Q: What does PBEsol give for the (001) cubic TiAs surface (P2$_1$3, no. 198) (7.5 Å slab)?
A: The work function φ is 4.07 eV.

Q: What does HSE06 give for the (010) monoclinic Ca$_5$LaN$_4$ surface (C2/m, no. 12) (5.4 Å slab)?
A: The work function φ is 2.24 eV.

Task: estimate the r2SCAN result for the (110) surface of Y5NiSe4 (I4/m) (12.6 Å film).
Answer: work function φ 3.12 eV

Task: estimate the HSE06 result for the (101) tetragonal Ti$_4$CoBi$_2$ surface (I4/mcm, no. 140) (8.7 Å slab).
Answer: work function φ 3.77 eV

Q: What does HSE06 give for the (101) tetragonal IrAuSn$_4$ surface (P4/mmm, no. 123) (15.0 Å slab)?
A: The work function φ is 4.21 eV.

Q: What does r2SCAN give for the (110) surface of Ca3ZrPd4 (P4/mmm) (4.8 Å film)?
A: The work function φ is 3.01 eV.

Task: estimate the rev-vdW-DF2 result for the (101) tetragonal Nb$_2$PdSi$_2$ surface (P4/mbm, no. 127) (12.7 Å slab).
Answer: work function φ 4.16 eV

Q: What does HSE06 give for the (10-10) hexagonal BaPd$_2$Ga surface (P6$_3$/mmc, no. 194) (7.6 Å slab)?
A: The work function φ is 3.01 eV.

Task: estimate the PBEsol result for the (100) monoclinic Ca$_3$Pd$_2$Au$_7$ surface (C2/m, no. 12) (13.5 Å slab).
Answer: work function φ 3.96 eV

Q: What does r2SCAN give for the (10-11) rhombohedral Pt$_2$Sn$_3$ surface (R-3c, no. 167) (11.1 Å slab)?
A: The work function φ is 4.42 eV.

Task: estimate the rVV10 result for an ultrathin sheet of monoclinic NbMoSe$_4$ (C2/m, no. 12) (1-layer).
Answer: work function φ 5.59 eV

Q: What does PBEsol give for the (10-10) hexagonal Ti$_2$Co$_3$Ge surface (P6$_3$/mmc, no. 194) (12.5 Å slab)?
A: The work function φ is 4.27 eV.